DFT results

## HfFe4Al8 (I4/mmm)
DFT-r2SCAN results
largest site-resolved magnetic moment: 1.84 Bohr magnetons
volume magnetization μ0M: 0.40 T
absolute spin polarisation at the Fermi level: 12 %
energy gain of the FM state over the most stable alternative spin configuration: 9 meV per magnetic atom

## Nb2Co4P3 (P-62m)
DFT-r2SCAN results
D_calc: 7.87 g/cm³
decomposition energy ΔEd (compound minus competing phases): 4 meV atom⁻¹
cohesive energy: 5.40 eV per atom
density of states at the Fermi level: 0.34 per eV per atom

## Li2Pd2Al (R-3m)
r2SCAN+rVV10 results
formation energy: -0.58 eV per atom

## Sc3Pd4In (Im-3m)
DFT-r2SCAN results
volume: 17.7 Å3/atom

## YSb3Te6 (R3m)
DFT-r2SCAN results
bulk modulus B: 23 GPa

## MgZr3Co8 (R3m)
DFT-r2SCAN results
largest site-resolved magnetic moment: 1.51 Bohr magnetons
volume magnetization μ0M: 0.63 T
absolute spin polarisation at the Fermi level: 45 %
energy gain of the FM state over the most stable alternative spin configuration: 34 meV per magnetic atom

## rutile TiO2, point defect Li_i
the study of a defect (r2SCAN, against HSE06's band edges, with one trapped carrier's self-interaction removed) results
defect formation energy at mid-gap under the most favorable growth conditions: -0.68 eV
energy to form the interstitial from its elemental reservoir at a mid-gap Fermi level: -2.52 eV

## LiCaBi (Pnma)
G0W0@r2SCAN (with r2SCAN's spin-orbit coupling added) results
calculated G0W0+SOC direct band gap: 1.00 eV
calculated Eg,dir − Eg (G0W0+SOC): 0.01 eV

## Ta2AlC MAX phase(11-20) surface
DFT-r2SCAN results
hydrogen adsorption energy calculated with the r²SCAN functional: -1.35 eV

## AuO(100) surface (C2/m)
DFT-r2SCAN results
E_vac − E_VBM: 5.44 eV

## LaZn2PN4 (I-42m)
DFT-HSE06 results
net magnetization: 0.00 μB per atom

## triclinic CaSi2O5
DFT-r2SCAN results
hydrogenic donor ionization energy ED: 104.6 meV
hydrogenic donor radius: 7.5 Å
static relative permittivity εr screening a point charge: 9.3

## SrAlSiN3 (P21)
r2SCAN+U, at the excited state's structure results
depth of the Ce³⁺ 5d level below the conduction band minimum: 1.69 eV

## InGeSe (R-3m), point defect v_In[0], In-rich
DFT-r2SCAN results
E_f: 2.84 eV

## W3Cr5 (Amm2), (001) surface, no spin
DFT-PBEsol results
surface energy σ: 3.37 J m-2

## Y5Al3C4 (C2/m)
DFT-r2SCAN results
volume: 18.4 Å3/atom

## antiperovskite Ti3AlN
DFT-r2SCAN results
γ (most stable face and termination, N-rich limit): 1.74 J m-2
work function of the most stable termination of the lowest-energy surface in the N-rich limit: 4.04 eV

## cryolite-type Na3NiF6
r2SCAN+rVV10 results
net magnetization: 0.00 μB per atom

## BaCa7Ta12O38(11-20) surface (R3)
DFT-r2SCAN results
surface energy σ: 0.98 J m-2

## Mg2MoO4 (P4122)
r2SCAN+U results
bulk modulus B: 151 GPa

## RbCuZrTe3(001) surface (P21/m)
band alignment (HSE06, as a correction to r2SCAN+rVV10) results
remark: about 2.5 eV less on a face of like energy
HSE06 limiting barrier height for carriers from InP: -0.61 eV
HSE06 hole injection barrier from InP at the lowest-energy surface: -0.61 eV

## Ba2Ga6O11 (Pnnm)
DFT-HSE06 results
calculated energy gap: 4.54 eV

## Mg4CdTe5(121) surface (I-4)
r2SCAN+rVV10 results
surface energy σ: 0.59 J m-2

## Ca4AuZn3 (Pmm2)
DFT-r2SCAN results
D_calc: 4.43 g/cm³
decomposition energy ΔEd (compound minus competing phases): 20 meV atom⁻¹
cohesive energy: 2.43 eV per atom
density of states at the Fermi level: 0.68 per eV per atom

## Ca4Co3O10 (P21/c)
DFT-r2SCAN results
shear modulus G: 60 GPa
modulus of elasticity in tension: 155 GPa

## podlesnoite (BaCa2(CO3)2F2)
r2SCAN+rVV10 results
formation energy: -2.91 eV per atom

## TbMgGa3 (I-4m2), (110) surface
DFT-r2SCAN results
electron work function: 3.94 eV

## Mg7Al22O40 (Cm)
DFT-HSE06 results
volume: 9.3 Å3/atom

## SnSe2(110) surface (I-42d)
band alignment in G0W0 (on r2SCAN's bands) results
G0W0 ionization potential: 6.70 eV
electron affinity χ at the G_0W_0 level: 4.45 eV
experimental value: SnSe2 (P-3m1): electron affinity = 5.18 eV (n-type)

## rhombohedral As2Te3
r2SCAN+D4 results
calculated Eg (direct): 0.38 eV
experimental value: As2Te3 (monoclinic, C2/m): band gap = 1.0 eV (0 K)

## CeCrF6 (P312)
r2SCAN+U results
remark: the magnetic order is undecided
net magnetization: 0.50 μB per atom

## spinel CoFe2O4, start: r²SCAN+U
G0W0@r2SCAN+U with spin-orbit coupling results
r²SCAN+U-based G₀W₀ fundamental gap including spin–orbit interaction: 1.77 eV
conduction-band-edge exchange splitting ΔEex (G₀W₀/r²SCAN+U, with SOC): 2.13 eV